First-principles data

Calculations on the formation of CH₃CH₂O* and H* from CH₃CH₂OH* on the Rh(111) slab with Cp preadsorbed at a surface density of 1.9 nm⁻² (simulation cell of 1.57 nm² in the surface plane) with rev-vdW-DF2 yield a breaking O-H bond distance at the TS of 1.51 Å, an imaginary frequency of the transition state (magnitude, rigid slab) of 613 1/cm, a Bader charge on the adsorbate in the transition state (net) of -0.33 e and a ZPVE correction to the forward barrier height of -0.22 eV.

Calculations on the reaction CH3OH* → CH3O* + H* on Ru(10-15) precovered with 2.4 Me-amd per nm² (1.69 nm² cell, Me-amd: N,N'-dimethylacetamidinate) with rev-vdW-DF2 yield a breaking O-H bond distance at the TS of 1.43 Å, an imaginary frequency of the transition state (magnitude, rigid slab) of 1159 1/cm, a Bader charge on the adsorbate in the transition state (net) of -0.42 e and a ZPVE correction to the forward barrier height of -0.23 eV.

With rev-vdW-DF2, we obtain for CH₃OH* → CH₃O* + H* over the clean Al-terminated D023-ZrAl₃(110) surface a breaking O-H bond distance at the TS of 1.32 Å, an imaginary frequency of the transition state (magnitude, rigid slab) of 1190 1/cm, a Bader charge on the adsorbate in the transition state (net) of -0.92 e and a ZPVE correction to the forward barrier height of -0.20 eV.